First-principles data

Within HSE06 on r²SCAN geometries, an O atom (bonded to 1 In and 2 Ga at 1.85 to 2.25 Å) in amorphous In-Ga-O with In:Ga = 1:5 (sample 4, generated by quenching, no defect introduced) (remark: such values missed their lab check; a learned potential made the glass) is found to have a ¹⁷O C_Q of 3.66 MHz.
Within LAK on r²SCAN geometries, an O atom (bonded to 2 Ga and 1 Zn; 3.22 Å from the defect) at an O vacancy holding one H (charge -1; as H on metal; the missing O was bonded to 1 In and 2 Ga; nearest metals Ga at 1.9 Å, Ga at 1.9 Å, Zn at 3.0 Å, Ga at 3.1 Å and Ga at 3.2 Å) in a-In–Ga–Zn–O with cation ratio In:Ga:Zn = 1:2:1 (remark: such values missed their lab check; a learned potential made the glass; it may ionize in a larger cell; metals trap two of the electrons, and in HSE06 such forms are almost never as stable as charge +1; includes a lasting rearrangement of the glass) is found to have a ¹⁷O C_Q of -4.77 MHz.
An O atom (bonded to 3 In and 1 Zn; 3.06 Å from the defect) at an O vacancy (charge +2; the missing O was bonded to 2 In and 1 Ga; nearest metals In at 1.4 Å, In at 2.5 Å, Zn at 2.9 Å, Ga at 3.0 Å and Zn at 3.3 Å) in a-In–Ga–Zn–O with cation ratio In:Ga:Zn = 5:1:3 was studied in r²SCAN (remark: such values missed their lab check; a learned potential made the glass; includes a lasting rearrangement of the glass), where its ¹⁷O C_Q equals 1.64 MHz and its quadrupolar asymmetry parameter η$_{Q}$ equals 0.56.
Within HSE06 on r²SCAN geometries, an O atom (bonded to 1 In and 3 Zn; 2.93 Å from the defect) at an O vacancy (charge +2; the missing O was bonded to 4 Zn; nearest metals Zn at 1.9 Å, Zn at 2.2 Å, Zn at 2.4 Å, Zn at 2.7 Å and Zn at 2.9 Å) in a-In–Ga–Zn–O with cation ratio In:Ga:Zn = 1:1:2 (remark: such values missed their lab check; a learned potential made the glass) is found to have a ¹⁷O C_Q of 1.79 MHz.
An O atom (of a hydroxyl; neighbours Ga at 1.93 Å (which has 4 O), Zn at 2.13 Å (4 O), Zn at 2.19 Å (4 O); H at 0.993 Å; 0.99 Å from the defect) at interstitial H (charge +1; as a hydroxyl; nearest metals Zn at 2.4 Å, Ga at 2.5 Å, Zn at 2.6 Å, Ga at 2.6 Å and Zn at 2.8 Å) in amorphous Ga-Zn-O with Ga:Zn = 1:5 was studied in LAK on r²SCAN geometries (remark: such values missed their lab check; a learned potential made the glass), where its ¹⁷O C_Q equals -4.72 MHz and its quadrupolar asymmetry parameter η$_{Q}$ equals 0.55.
Within LAK on r²SCAN geometries, an O atom (bonded to 4 In; 3.11 Å from the defect) at an O vacancy (charge 0; the missing O was bonded to 4 In; nearest metals In at 1.7 Å, In at 2.2 Å, In at 2.4 Å, In at 2.8 Å and In at 3.3 Å) in amorphous In-Ga-O with In:Ga = 3:1 (remark: such values missed their lab check; a learned potential made the glass; it may ionize in a larger cell) is found to have a ¹⁷O C_Q of 3.50 MHz.
An O atom (bonded to 2 In and 2 Zn; 3.24 Å from the defect) at interstitial H (charge -1; as a hydroxyl; nearest metals Ga at 2.3 Å, Zn at 2.4 Å, Zn at 2.5 Å, Zn at 2.6 Å and In at 2.6 Å) in amorphous InGaZnO$_{4}$ generated with a cooling rate of 3 K/ps was studied in HSE06 on r²SCAN geometries (remark: such values missed their lab check; a learned potential made the glass; it may ionize in a larger cell; metals trap two of the electrons, and in HSE06 such forms are almost never as stable as charge +1), where its ¹⁷O C_Q equals 2.36 MHz.
Within HSE06 on r²SCAN geometries, an O atom (bonded to 1 In and 3 Ga; 2.66 Å from the defect) at an O vacancy holding two H (charge +2; as one H on metal and a hydroxyl; the missing O was bonded to 1 In and 2 Ga; nearest metals Ga at 2.0 Å, Ga at 2.1 Å, In at 2.4 Å, In at 3.0 Å and Ga at 3.7 Å) in amorphous In-Ga oxide (In:Ga = 2:1) (remark: such values missed their lab check; a learned potential made the glass) is found to have a ¹⁷O C_Q of 2.25 MHz.
Within HSE06 on r²SCAN geometries, an O atom (bonded to 2 In, 1 Ga and 1 Zn; 3.05 Å from the defect) at interstitial H (charge +1; as a hydroxyl; nearest metals Ga at 2.5 Å, In at 2.7 Å, In at 2.9 Å, Zn at 3.1 Å and Ga at 3.1 Å) in amorphous In-Ga-Zn oxide (In:Ga:Zn = 2:3:1) (remark: such values missed their lab check; a learned potential made the glass) is found to have a ¹⁷O C_Q of 3.26 MHz.
Within HSE06 on r²SCAN geometries, an O atom (bonded to 3 In; 3.34 Å from the defect) at an O vacancy holding one H (charge -1; as H on metal; the missing O was bonded to 2 In and 1 Ga; nearest metals Ga at 1.9 Å, In at 2.3 Å, In at 2.5 Å, In at 3.6 Å and Ga at 3.7 Å) in amorphous In-Ga-O with In:Ga = 1:1 (remark: such values missed their lab check; a learned potential made the glass; it may ionize in a larger cell; metals trap two of the electrons, and in HSE06 such forms are almost never as stable as charge +1) is found to have a ¹⁷O C_Q of 6.06 MHz.
Within HSE06 on r²SCAN geometries, an O atom (bonded to 3 In and 1 Zn; 2.89 Å from the defect) at an O vacancy holding one H (charge -1; as H on metal; the missing O was bonded to 1 In and 2 Ga; nearest metals Ga at 1.6 Å, In at 1.7 Å, Ga at 2.1 Å, In at 3.5 Å and In at 3.6 Å) in a-In–Ga–Zn–O with cation ratio In:Ga:Zn = 4:1:1 (remark: such values missed their lab check; a learned potential made the glass; it may ionize in a larger cell; metals trap two of the electrons, and in HSE06 such forms are almost never as stable as charge +1) is found to have a ¹⁷O C_Q of -2.19 MHz.
Within r²SCAN, an O atom (bonded to 3 Ga; 3.80 Å from the defect) at an O vacancy with one H 3.9 Å away (charge -1; as H on metal; the missing O was bonded to 2 Ga and 2 Zn; the metals nearest to the vacant site are Ga at 1.4 Å, Ga at 1.7 Å, Ga at 2.1 Å, Ga at 3.0 Å and Ga at 3.6 Å) in amorphous Ga-Zn-O with Ga:Zn = 5:1 (remark: such values missed their lab check; a learned potential made the glass; metals trap two of the electrons) is found to have a ¹⁷O C_Q of 5.91 MHz and a quadrupolar asymmetry parameter η$_{Q}$ of 0.57.